DFT results

1. AlBr3NSe [No. 14]: r2SCAN+rVV10 number of electrons in occupied 4p states per Br atom 5.4, normalized first moment of the occupied Br 4p projected density of states about the VBM -1.37 eV
2. Nd2W2O7(TeO3)2 [P-1]: r2SCAN meta-GGA number of electrons in occupied 5p states per Te atom 1.9, normalized first moment of the occupied Te 5p projected density of states about the VBM -3.93 eV, number of electrons in occupied 2p states per O atom 4.9, normalized first moment of the occupied O 2p projected density of states about the VBM -2.43 eV
3. Ag2Ca4In [No. 194]: r2SCAN meta-GGA number of electrons in occupied 4d states per Ag atom 9.9, Ag 4d-band center vs. E_F (occupied states) -5.10 eV, number of electrons in occupied 5s states per In atom 1.6, In 5s-band center vs. E_F (occupied states) -5.21 eV, number of electrons in occupied 5p states per In atom 3.7, In 5p-band center vs. E_F (occupied states) -1.12 eV
4. BCa2GaPt6 [No. 166]: r2SCAN meta-GGA number of electrons in occupied 5d states per Pt atom 9.1, Pt 5d-band center vs. E_F (occupied states) -3.11 eV, number of electrons in occupied 4s states per Ga atom 1.3, Ga 4s-band center vs. E_F (occupied states) -7.31 eV, number of electrons in occupied 4p states per Ga atom 2.5, Ga 4p-band center vs. E_F (occupied states) -3.60 eV